{"formula": "Cs3ReO4", "sg": "Imm2", "xc": "HSE06", "remark": "doubtful", "calculated widest gap near the Fermi level [eV]": 2.982}
{"formula": "GeSiC3", "sg": "R-3m", "case": "P substituting for Si, 1 in 8", "xc": "PBEsol", "density of states within about 0.4 eV of the Fermi level [states/eV per atom]": 0.080}
{"formula": "Al4N2PSb", "sg": "No. 8", "xc": "r²SCAN", "remark": "doubtful: the cells may differ in a second way, such as a distortion that only some of them made, so their differences needn't come from the stated change", "density [g/cm³]": 3.744, "mean distance to the nearest neighbour [Å]": 2.057, "mean distance from Sb to its 4 nearest neighbours [Å]": 3.008}
{"formula": "YbB6", "sg": "Pm-3m", "case": "(110) surface, 14.5 Å film", "xc": "N12", "work function [eV]": 4.87, "observed": "YbB6 (Pm-3m): work function = 3.13 eV (thermionic)"}
{"formula": "monoclinic AlNbO4", "sg": "C2/m", "case": "(110) surface, 3.6 Å film", "xc": "HSE06", "electron affinity [eV]": 2.92}
{"formula": "VW", "case": "(100) slab, about 8 Å thick, with Ti for the outermost V", "xc": "r²SCAN", "density of states within about 0.2 eV of the Fermi level [states/eV per atom]": 1.124}
{"formula": "AuCu3-type YTl3", "sg": "Pm-3m", "case": "(111) surface, 5.4 Å film", "xc": "sX-LDA", "remark": "doubtful: it includes the strain energy of another functional's geometry", "surface energy [J/m2]": 0.74}
{"formula": "La4Zn2In", "sg": "No. 166", "case": "neutral indium-on-lanthanum antisite (InLa) (10-fold site), 28-atom cell", "xc": "HSE06", "density of states within about 0.4 eV of the Fermi level [states/eV per atom]": 0.711}